Simulation summary

crystal; symmetry; case; theory; lowest optical phonon at the zone centre (negative if imaginary) [cm⁻¹]
InAl₃N₃Sb; Pm; in the InAl₃N₃As lattice; PBEsol; 45.44